Compound & Case & Method & Remark & Result \\
\hline
hydroxylated monoclinic HfO2 (-111) facet with 2.3 terminal OH and 2.3 μ-OH groups per nm² & N atom (in C6H16HfN2; bonded to 2 C and Hf) of the adsorbed product of the step O-H* + O-Hf(NEtMe)3* → (O)2Hf(NEtMe)2* + HNEtMe (earlier: Hf(NEtMe)4 binds at O-H and loses NEtMe as HNEtMe), coverage 0.76 × 10¹⁴ cm⁻² & HSE06 ΔSCF on r²SCAN+rVV10 geometries & not checked against measurements; the product may have lower forms & N 1s core-level shift relative to N bonded to 2 C and one Hf in gas-phase Hf(NEtMe)4 -0.14 eV \\
α-cristobalite SiO2(101) surface with 4.9 single silanol groups per nm² & N atom (in C6H19GaHfN3O2; bonded to 2 C and Hf; one of 3 alike) of the adsorbed product of the step Ga-O-H* + Hf(NMe2)4 → Ga-O-Hf(NMe2)3* + HNMe2 (earlier: GaMe3 binds at O-H and loses Me as CH4, then H2O replaces the grafted group's Me with OH, releasing CH4 (twice)), coverage 0.61 × 10¹⁴ cm⁻² & r²SCAN ΔSCF on r²SCAN+rVV10 geometries & not checked against measurements; the product may have lower forms & shift of the nitrogen 1s binding energy from that of nitrogen bonded to 2 C and one Hf in tetrakis(dimethylamino)hafnium vapour 0.35 eV; initial-state contribution to the N 1s core-level shift relative to N bonded to 2 C and Hf in gas-phase Hf(NMe2)4 0.92 eV; screening component of ΔEB(N 1s) vs. N bound to 2 C and Hf in TDMAH vapor -0.57 eV \\
β-Si3N4 & C–Ge complex (C_Si–Ge_Si), charge -2, atom: N with 1 C at 1.48 Å, 1 Si at 1.72 Å and 1 Ge at 1.86 Å, 1.5 Å from the defect & HSE06 ΔSCF on r²SCAN geometries & such values missed their lab check & N 1s XPS chemical shift vs. the equivalent site in the defect-free crystal -0.80 eV; N 1s binding energy minus its site-averaged value in the defect-free lattice -0.70 eV \\
hexagonal GaN & S–vacancy complex (S_N–V_Ga), charge -2, atom: N with 3 Ga at 1.85 Å, 2.1 Å from the defect & PBEsol ΔSCF on r²SCAN geometries & such values missed their lab check & N 1s core-electron binding energy shift (ΔCEBE) relative to the pristine lattice -2.13 eV \\
Ru(0001) (clean surface) & N atom (in N2; bonded to N) of reacted N2O (split into N2 (on Ru) and O (on Ru)), coverage 0.99 × 10¹⁴ cm⁻² & r²SCAN ΔSCF on r²SCAN+rVV10 geometries & not checked against measurements; other products may be lower & core-level N 1s binding-energy shift (relative to N bonded to N and O in gaseous N2O, after adding the adsorbate-free surface's work function) -8.85 eV; initial-state part of the N 1s shift (relative to N bonded to N and O in gaseous N2O, after adding the adsorbate-free surface's work function) -3.47 eV; final-state (screening) part of the N 1s shift (relative to N bonded to N and O in gaseous N2O, after adding the adsorbate-free surface's work function) -5.38 eV \\